Computed values

Q: What does DFT (PBEsol) give for tetragonal V3Re2Al (space group P4/mmm, no. 123) (in the V3Ta2Al lattice)?
A: The net moment is 0.09 μB/atom.

Q: What does DFT (PBEsol) give for monoclinic ZrTi2PtSi4 (space group Pm, no. 6)?
A: The calculated band gap is 0.00 eV.

Q: What does r2SCAN0 give for trigonal Cd2Al2Se3Te2 (space group P-3m1, no. 164) ((0001) plane strained biaxially by +1.5%)?
A: The calculated smallest direct gap is 2.858 eV.

Q: What does PET-OMat-S (machine-learned potential) give for Ti2TaAl3 (space group Cmmm)?
A: The shear modulus (Hill average) is 66.86 GPa, the Young's modulus (Hill average) is 170.4 GPa, the Poisson's ratio (Hill average) is 0.274, the longitudinal speed of sound in a polycrystal is 5.960 km/s, the transverse speed of sound in a polycrystal is 3.324 km/s and the elastic Debye temperature is 434.1 K.

Q: What does MACE-MPA-0 (machine-learned potential) give for Hf5Ga4 (space group P63/mcm) (on the lattice of Hf5Al4)?
A: The elastic constant C44 is 48.14 GPa, the Poisson's ratio (Hill average) is 0.268, the longitudinal speed of sound in a polycrystal is 3.899 km/s, the transverse speed of sound in a polycrystal is 2.196 km/s and the elastic Debye temperature is 271.5 K.

Task: estimate the DFT (PBEsol) result for FeRuIr4 (space group P2/m).
Answer: density of states within about 0.2 eV of the Fermi level 0.996 states/eV per atom, spin polarisation near the Fermi level 4.97 % and largest spin moment on one atom 2.157 μB

Q: What does DFT (PBEsol) give for La2Pd4GaAl3 (space group P-4m2) (-2.4% uniaxial strain along [001]) (remark: doubtful)?
A: The energy relative to the unstrained cell is 1.325 meV/atom.

Task: estimate the HSE12 result for monoclinic AsOF (space group P21, no. 4) ((010) plane strained biaxially by +1%).
Answer: calculated smallest direct gap 6.074 eV

Task: estimate the DFT (r2SCAN) result for orthorhombic YNiCu (space group Pmma, no. 51) ((100) plane strained biaxially by +2%).
Answer: longest distance from Y to its first shell of neighbours 3.216 Å and strain normal to the (100) plane -2.416 %

Q: What does PET-OMat-S (machine-learned potential) give for trigonal HfPt2P2 (space group P-3m1, no. 164)?
A: The volume is 17.1 Å³/atom.

Task: estimate the DFT (PBEsol) result for Ba2PdS (space group P4/mmm).
Answer: calculated band gap 0.00 eV

Q: What does PBEsol+D3 give for monoclinic Na2LiCa6N3Te3 (space group C2/m, no. 12)?
A: The calculated band gap is 0.23 eV.

Q: What does DFT (r2SCAN) give for Ca7As3O2 (space group I4/mmm)?
A: The volume is 21.7 Å³/atom.

Q: What does BEEF-vdW give for trigonal TiNbSe2Te2 (space group P3m1, no. 156)?
A: The energy of formation is -0.74 eV/atom.

Task: estimate the TASK result for monoclinic Sb7O5F11 (space group C2, no. 5) (under 7.5 GPa pressure).
Answer: calculated smallest direct gap 5.089 eV

Q: What does DFT (PBEsol) give for orthorhombic Au6Mn5 (space group Immm, no. 71) (under 4 GPa pressure)?
A: The density of states within about 0.4 eV of the Fermi level is 0.563 states/eV per atom, the spin polarisation near the Fermi level is 2.74 % and the largest spin moment on one atom is 3.687 μB.

Task: estimate the DFT (r2SCAN) result for rhombohedral Na2CuSnCl6 (space group R3, no. 146) (under 2 GPa pressure).
Answer: lattice constant a 6.631 Å, lattice constant c 17.78 Å, density 3.244 g/cm³, mean distance to the nearest neighbour 2.518 Å, shortest distance from Cu to its first shell of neighbours 2.426 Å and longest distance from Cu to its first shell of neighbours 2.482 Å

Q: What does mBEEF give for tetragonal TiTa4Fe5 (space group P4/mmm, no. 123) ((001) plane strained biaxially by -2.4%) (remark: doubtful)?
A: The net moment is 0.41 μB/atom.

Task: estimate the MACE-MPA-0 (machine-learned potential) result for tetragonal La2RhGa4Ge2 (space group I4/mmm, no. 139).
Answer: energy of formation -0.69 eV/atom

Q: What does SevenNet-0 (machine-learned potential) give for WRu5Si4 (space group P4/mmm) (remark: without LO-TO splitting)?
A: The top optical phonon is 336 cm-1.

Task: estimate the N12-SX result for tetragonal GdTe2 (gadolinium ditelluride) (space group P4/nmm, no. 129).
Answer: calculated band gap 0.00 eV

Task: estimate the hybrid DFT (HSE06) result for orthorhombic Cs2PbTe2 (space group Ibam, no. 72) (under biaxial strain of +2.4% in the (001) plane, other dimensions fixed) (remark: doubtful).
Answer: mean electron mass 1.19 m_e

Task: estimate the GW (G0W0 from r2SCAN) result for cubic Cs2InBiBr6 (space group Fm-3m, no. 225) ((001) plane strained biaxially by +1%).
Answer: calculated band gap 2.00 eV

Task: estimate the DFT (LDA) result for hexagonal LuCoPb (space group P63/mmc, no. 194) (remark: doubtful: it includes the strain energy of another functional's geometry).
Answer: energy of formation -0.22 eV/atom

Task: estimate the EV93 result for tetragonal Sc5P4S (space group I4/mmm, no. 139) (under 3 GPa pressure).
Answer: density of states within about 0.2 eV of the Fermi level 0.197 states/eV per atom

Q: What does MACE-MPA-0 (machine-learned potential) give for monoclinic Na2YSbO4 (space group P2/m, no. 10) (remark: without LO-TO splitting)?
A: The top optical phonon is 458 cm-1.

Q: What does hybrid DFT (HSE06) give for cubic NbMnNiAl (space group F-43m, no. 216) (remark: doubtful: a missing or small moment may come from starting with too little spin, or none)?
A: The volume is 13.1 Å³/atom.

Task: estimate the DFT (PBEsol) result for Pt2PdFe9 (space group P4/mmm).
Answer: net moment 2.04 μB/atom

Q: What does r2SCAN+rVV10 give for Co3Ni2Si5 (space group P4/mmm)?
A: The net moment is 0.24 μB/atom.

Task: estimate the DFT (r2SCAN) result for Rb3CrO4 (space group I-42m).
Answer: volume 20.8 Å³/atom

Task: estimate the hybrid DFT (HSE06) result for orthorhombic GaB2P3 (space group Imm2, no. 44).
Answer: energy of formation -0.33 eV/atom

Task: estimate the DFT (PBEsol) result for monoclinic LuAu3As2 (space group C2/m, no. 12) (under 7.5 GPa pressure).
Answer: calculated band gap 0.00 eV